Simulation summary

## 4H-SiC [P63mc], interstitial Ti, 4H polytype, charge +2, 2 unpaired electrons
r²SCAN results
nearest-neighbor Ti–C distance (3 C atoms): 2.09 Å
stretching force constant between titanium and each of its 3 nearest carbon atoms: 10.2 eV/Å²
nearest-neighbor Ti–Si distance (3 Si atoms): 2.23 Å
stretching force constant between titanium and each of its 3 nearest silicon atoms: 14.9 eV/Å²
distance from Ti to each of its 4th through 6th closest C neighbors: 2.35 Å
Ti–C stretching force constant for the 4th to 6th nearest C atoms: 2.9 eV/Å²